Simulation summary

Crystal	Space group	System	Functional	Remark	Result	experiment
tetragonal ZnCuAgSiSe4	#82	-	PBEsol+D3(BJ)	doubtful: the gap is so narrow that the bands may be inverted	hole effective mass (harmonic mean over directions) 0.150 m0	-
monoclinic AlNi3WMo2Ge2	#6	-	SevenNet-0 (machine-learned potential)	doubtful: it relaxed to a cell whose proportions differ from the given one's by over 8%; without LO-TO splitting	top zone-centre optical mode 370 cm^-1	-
orthorhombic Ni3MnFe	#63	at a pressure of 10 GPa	r²SCAN	-	a 3.304 Å; length of lattice vector b 18.25 Å; c-axis length 3.644 Å; crystal density 8.672 g/cm^3; mean NN distance 2.415 Å; shortest Mn–neighbor distance in the first coordination shell 2.459 Å	-
orthorhombic Al4Pt2NiRh	#44	under uniaxial strain of -1.6% in the [010] direction	HSE06	-	density of states N(E) averaged over approximately EF ± 0.4 eV 0.325 states/eV per atom	-
MgCd2Zn3S6	P3m1	P3m1 order with 29% unlike pairs	HSE06	-	a 3.965 Å; c-axis length 19.59 Å; crystal density 3.970 g/cm^3; mean NN distance 2.402 Å	-
monoclinic AuV	#11	-	GGA-PBEsol	doubtful: the k-mesh, or the interpolation on it, may be too coarse	density of states N(E) averaged over approximately EF ± 0.2 eV 0.778 states/eV per atom	-
trigonal Pt2Ge3	#164	-	vdW-DF3-opt1	-	formation enthalpy -0.22 eV per atom	-
orthorhombic Rh2TaB4	#71	-	RPA@r²SCAN	-	formation enthalpy -0.52 eV per atom	-
monoclinic C6H7N3OS	#14	at a pressure of 4 GPa	DD-r²SCANH	-	computed Eg^dir 4.115 eV	-
Ag2Zn2AlGaS6	P1	-	r²SCAN	-	me* 0.21 m0	-
monoclinic CrPbF4	#12	-	r²SCAN	-	crystal density 5.965 g/cm^3; mean NN distance 2.062 Å; a 5.958 Å; length of lattice vector b 5.813 Å; c-axis length 5.500 Å; conventional unit cell angle β 101.5 degrees	-
TiMnCo2	P4/mmm	-	PBEsol+DMFT	-	computed band gap 0.00 eV	-
Cd2FeHgTe4	Pmm2	-	r²SCAN	-	maximum atom-resolved spin moment 3.426 μB	-
orthorhombic-I HfO2	-	under uniaxial strain of -1% in the [100] direction	HSE06	-	computed Eg^dir 6.178 eV	unstrained HfO2 (phase not stated): smallest direct gap 5.9 eV
tetragonal HgAgRbSe2	#119	-	LDA	-	atomic volume 25.1 Å3/atom	-
tetragonal ZrSiO4	#141	-	GGA-PBEsol	-	computed band gap 4.69 eV	band gap 6.5 eV (body-centred tetragonal, approximate experimental value)